* AlN(112̄0) [P6₃mc] on Ta(100) [Im3̄m]: r²SCAN+rVV10 (remark: this method missed its lab check) film material's bulk k-value (static, out-of-plane) 7.74, bulk-crystal electronic permittivity of the film material in the film's out-of-plane direction 4.19
* Pnma SrHfO3(001) on Fm-3m Ni(110): r²SCAN+rVV10 (remark: this method missed its lab check) film material's bulk k-value (static, out-of-plane) 25.9, bulk-crystal electronic permittivity of the film material in the film's out-of-plane direction 4.13
* MgAl₂O₄(110) [Fd3̄m] on NiAl(110) [Pm3̄m]: r²SCAN+rVV10 (remark: this method missed its lab check) film material's bulk k-value (static, out-of-plane) 7.88, bulk-crystal electronic permittivity of the film material in the film's out-of-plane direction 2.94
* ZrO₂(210) [Pca2₁] on Co(101̄0) [P6₃/mmc]: r²SCAN+rVV10 (remark: this method missed its lab check) film material's bulk k-value (static, out-of-plane) 22.7, bulk-crystal electronic permittivity of the film material in the film's out-of-plane direction 5.02
* LaScO₃(100) [Pnma] on Mo(110) [Im3̄m]: r²SCAN+rVV10 (remark: this method missed its lab check) film material's bulk k-value (static, out-of-plane) 28.2, bulk-crystal electronic permittivity of the film material in the film's out-of-plane direction 4.65
* Al₂O₃(0001) [R3̄c] on 1L-MoS₂: r²SCAN+rVV10 (remark: this method missed its lab check) film material's bulk k-value (static, out-of-plane) 11.2, bulk-crystal electronic permittivity of the film material in the film's out-of-plane direction 3.08
* YOF(0001) [R3̄m] on 1L-MoSe₂: r²SCAN+rVV10 (remark: this method missed its lab check) film material's bulk k-value (static, out-of-plane) 11.3, bulk-crystal electronic permittivity of the film material in the film's out-of-plane direction 3.11
* La₂Si₂O₇(001) [P2₁/c] on RuO₂(101) [P4₂/mnm]: r²SCAN+rVV10 (remark: this method missed its lab check) film material's bulk k-value (static, out-of-plane) 10.7, bulk-crystal electronic permittivity of the film material in the film's out-of-plane direction 3.27
* Y₂SiO₅(201̄) [C2/c] on Ta(110) [Im3̄m]: r²SCAN+rVV10 (remark: this method missed its lab check) film material's bulk k-value (static, out-of-plane) 10.8, bulk-crystal electronic permittivity of the film material in the film's out-of-plane direction 3.33
* HfZrO₄(101) [P1̄] on Ag(110) [Fm3̄m]: r²SCAN+rVV10 (remark: this method missed its lab check) film material's bulk k-value (static, out-of-plane) 17.3, bulk-crystal electronic permittivity of the film material in the film's out-of-plane direction 4.57
* Fd-3m C(100) on P63mc MoN(10-10): r²SCAN+rVV10 (remark: this method missed its lab check) film material's bulk k-value (static, out-of-plane) 5.79, bulk-crystal electronic permittivity of the film material in the film's out-of-plane direction 5.79
* LaOF(001) [P4/nmm] on Cu(100) [Fm3̄m]: r²SCAN+rVV10 (remark: this method missed its lab check) film material's bulk k-value (static, out-of-plane) 10.7, bulk-crystal electronic permittivity of the film material in the film's out-of-plane direction 3.15
* R-3c Ga2O3(0001) on Im-3m W(111): r²SCAN+rVV10 (remark: this method missed its lab check) film material's bulk k-value (static, out-of-plane) 17.9, bulk-crystal electronic permittivity of the film material in the film's out-of-plane direction 3.95
* P4/nmm LaOF(100) on Pm-3m NiAl(110): r²SCAN+rVV10 (remark: this method missed its lab check) film material's bulk k-value (static, out-of-plane) 14.9, bulk-crystal electronic permittivity of the film material in the film's out-of-plane direction 3.55
* R-3c AlF3(11-20) on P63/mmc Ru(10-10): r²SCAN+rVV10 (remark: this method missed its lab check) film material's bulk k-value (static, out-of-plane) 4.74, bulk-crystal electronic permittivity of the film material in the film's out-of-plane direction 1.98
* Si₂CN₄(100) [Aea2] on Ni(110) [Fm3̄m]: r²SCAN+rVV10 (remark: this method missed its lab check) film material's bulk k-value (static, out-of-plane) 5.17, bulk-crystal electronic permittivity of the film material in the film's out-of-plane direction 2.85
* BiOCl(001) [P4/nmm] on RuO₂(110) [P4₂/mnm]: r²SCAN+rVV10 (remark: this method missed its lab check) film material's bulk k-value (static, out-of-plane) 11.8, bulk-crystal electronic permittivity of the film material in the film's out-of-plane direction 4.77
* LaOF(001) [P4/nmm] on Ag(100) [Fm3̄m]: r²SCAN+rVV10 (remark: this method missed its lab check) film material's bulk k-value (static, out-of-plane) 10.7, bulk-crystal electronic permittivity of the film material in the film's out-of-plane direction 3.15
* C2/c Y2SiO5(11-1) on Im-3m Mo(110): r²SCAN+rVV10 (remark: this method missed its lab check) film material's bulk k-value (static, out-of-plane) 11.3, bulk-crystal electronic permittivity of the film material in the film's out-of-plane direction 3.33
* BaZrO₃(110) [Pm3̄m] on NiSi₂(110) [Fm3̄m]: r²SCAN+rVV10 (remark: this method missed its lab check) film material's bulk k-value (static, out-of-plane) 50.1, bulk-crystal electronic permittivity of the film material in the film's out-of-plane direction 4.51
* SrZrO₃(010) [Pnma] on Au(100) [Fm3̄m]: r²SCAN+rVV10 (remark: this method missed its lab check) film material's bulk k-value (static, out-of-plane) 36.0, bulk-crystal electronic permittivity of the film material in the film's out-of-plane direction 4.25
* LaScO₃(001) [Pnma] on Ag(110) [Fm3̄m]: r²SCAN+rVV10 (remark: this method missed its lab check) film material's bulk k-value (static, out-of-plane) 29.9, bulk-crystal electronic permittivity of the film material in the film's out-of-plane direction 4.74
* HfO₂(111) [Fm3̄m] (distorted by relaxation) on Ru(0001) [P6₃/mmc]: r²SCAN+rVV10 (remark: this method missed its lab check) film material's bulk k-value (static, out-of-plane) 31.9, bulk-crystal electronic permittivity of the film material in the film's out-of-plane direction 4.93
* LaLuO₃(111) [Pnma] on Ru(101̄1) [P6₃/mmc]: r²SCAN+rVV10 (remark: this method missed its lab check) film material's bulk k-value (static, out-of-plane) 28.1, bulk-crystal electronic permittivity of the film material in the film's out-of-plane direction 4.44